cubic W4PdGaS8 (space group F-43m, No. 216) | DFT-PBEsol | G_Hill 21.29 GPa | Young's modulus E in the Hill approximation 60.72 GPa | elastic stiffness c11 155.5 GPa | elastic stiffness c12 127.3 GPa | elastic stiffness c44 28.03 GPa | Voigt-Reuss-Hill Poisson ratio ν_VRH 0.426
triclinic C5H6N2S5 (space group P-1, No. 2) | PBEsol+D3 | electron effective mass 1.34 m₀
orthorhombic W2Pd2AgAu (space group Imma, No. 74) | EAM (force field) (remark: without LO-TO splitting) | highest Γ-point phonon frequency 180 1/cm
Cu2HgPbS4 (space group I-42m) | PET-MAD-S 1.6 (machine-learned potential) | volume per atom 22 Å3/atom
Cr2Al9 (space group P21/c) | PBEsol+SOC | magnetic moment per atom 0.1 μB per atom
orthorhombic Zr2PdSi2 (space group Immm, No. 71), at 3 GPa | DFT (LDA) | electronic DOS in a window of about ±0.2 eV centered on the Fermi energy 0.634 states/eV per atom
monoclinic MnNi10 (space group C2/m, No. 12), +1.2% uniaxial strain along [010] | DFT-PBEsol | longest Mn–neighbour distance in the first coordination sphere 2.480 Å | mean lateral strain ε_lat -0.425 %
ZnWO4 (space group P-1) | hybrid DFT (HSE06) | theoretical electronic band gap 4.3 eV
tetragonal NiPtCuAl5 (space group P4mm, No. 99) | DFT (r2SCAN) | volume per atom 14 Å3/atom
tetragonal YScSb (space group I4/mmm, No. 139) | PET-OMat-S (machine-learned potential) | bulk modulus B 68 GPa
chalcopyrite cadmium tin phosphide, +3% biaxial strain in the (001) plane, other dimensions held | DFT-PBEsol | strain energy per atom 15.36 meV per atom | average in-plane stress (tensile positive) 3.797 GPa
tetragonal Zr2Ir3CuSi4 (space group P-4m2, No. 115), +2% biaxial strain in the (001) plane | optPBE-vdW (remark: doubtful) | strain energy per atom 3.708 meV per atom